GeTi3C3Sn (#47) by rSCAN -> enthalpy of formation 0.06 eV per atom
LaNdFeO4 (#107) by r2SCAN -> net magnetic moment μ 0.96 μ_B/atom
SiSn (#15) by GFN1-xTB (tight binding) (remark: without LO-TO splitting) -> top zone-centre optical mode 517 1/cm
LaRu4P12 (Im-3), +0.5% uniaxial strain along [001] by r2SCAN -> average DOS within approximately ±0.4 eV of the Fermi level 0.209 states/eV per atom, strain-induced change in total energy 0.318 meV per atom, uniaxial normal stress (compression negative) 1.309 GPa
SnSiC2 (P63mc) by PBEsol -> density ρ 5.439 g/cm³, average distance from each atom to its closest neighbor 1.951 angstrom, lattice constant a 3.320 angstrom, unit-cell parameter c 10.92 angstrom, ⟨d_NN⟩ (Sn site, 4-fold coordination) 2.120 angstrom
α-KHF2 (I4/mcm), +1.5% uniaxial strain along [100] by GW (G₀W₀@PBE) -> calculated band gap E_g 10.97 eV
CdF2, freestanding sheet, uniaxial strain ε_xx = +0.8%, x ∥ shortest lattice vector by HSEsol -> calculated direct band gap 5.816 eV
CaTiCd4Sb4 (#10) by MACE-MPA-0 (machine-learned potential) -> polycrystalline shear modulus in the Voigt-Reuss-Hill approximation 12.04 GPa, Young's modulus E in the Hill approximation 33.03 GPa
FeCo3 (#25), -2% biaxial strain parallel to (010) by PBE -> volume 10.8 Å³ per atom
Sn2GeSiO8 (#35), +3% biaxial strain parallel to (010) by PBE (remark: without LO-TO splitting) -> top zone-centre optical mode 763 1/cm
CrMoN2 (#164), +2% biaxial strain parallel to (0001) by PBEsol -> calculated band gap E_g 0.00 eV
TaCr2MoCN3 (#156) by PBEsol (remark: doubtful: it includes the strain energy of another functional's geometry) -> enthalpy of formation -0.57 eV per atom
GaAlSb2 (#115) by r²SCAN+rVV10 -> C33 87.79 GPa, C44 42.23 GPa, Poisson's ratio from the Hill-averaged bulk and shear moduli 0.254, Vickers hardness (empirical model) 5.040 GPa, longitudinal wave speed c_L in a polycrystal 4.544 km s⁻¹, shear sound speed (polycrystalline) 2.610 km s⁻¹; vs measured: Al0.5Ga0.5Sb (alloy, F-43m): Knoop hardness 335 kgf/mm² (polycrystal)
TiPdZn2 (Fm-3m) by LAK -> average DOS within approximately ±0.2 eV of the Fermi level 0.460 states/eV per atom, ⟨v_F⟩ 3.223 10⁵ m/s
Ag3Cu2NiSn2 (Pm), +3% biaxial strain in the (001) plane by PET-OMat-S (machine-learned potential) -> strain-induced change in total energy 8.944 meV per atom, mean in-plane normal stress in the tension-positive convention 2.889 GPa
Ag6PAs (#187) by LDA (remark: doubtful: it includes the strain energy of another functional's geometry) -> enthalpy of formation 0.21 eV per atom
NbWCo4 (#216) by SevenNet-0 (machine-learned potential) (remark: without LO-TO splitting) -> top zone-centre optical mode 360 1/cm
BiSbS3 (#71) by r²SCAN+D3(BJ) (remark: doubtful) -> average DOS within approximately ±0.2 eV of the Fermi level 0.324 states/eV per atom
Sr2CdTeO6 (#12) by SevenNet-0+D3(BJ) (machine-learned potential) -> enthalpy of formation -2.09 eV per atom
LaNiO3 (#167) by PBE+U -> net magnetic moment μ 0.20 μ_B/atom
Mg3Hg5O8 (#6) by MACE-MPA-0 (machine-learned potential) (remark: without LO-TO splitting) -> top zone-centre optical mode 530 1/cm
4H-SiC (#186), uniaxial [0001] strain of +3%, laterally clamped by r2SCAN -> average electron effective mass 0.34 m0; vs measured: unstrained SiC (4H, P63mc): electron mass 0.4 m_e (per valley with 3 valleys, used for Richardson constant on (0001))
SnSiSSe3 (#156) by PET-MAD-S 1.6+D3(BJ) (machine-learned potential) -> minimum optical phonon frequency ω_min at the Γ point (imaginary modes negative) 26.89 1/cm
HgZnSTe (R3m) by Stillinger-Weber (force field) -> polycrystalline shear modulus in the Voigt-Reuss-Hill approximation 22.19 GPa, Young's modulus E in the Hill approximation 60.61 GPa, C11 112.6 GPa, C12 64.63 GPa, C13 56.34 GPa, C33 100.7 GPa